Simulation summary

GGA-PBEsol run on hydroxylated (101) face of α-cristobalite SiO2 with 4.9 OH nm⁻² present as single silanols, band of the antisymmetric C-H stretch of CH3 bonded to Ga (4 modes per cell) at the reacting site after the step O-SiMe3* + GaMe3 → O-GaMe2* + SiMe4 (earlier: SiMe3(NMe2) binds at O-H and loses NMe2 as HNMe2), 1.6 nm² cell (remark: the product may have lower forms) finished: average bond length for the stretching mode = 1.102 Å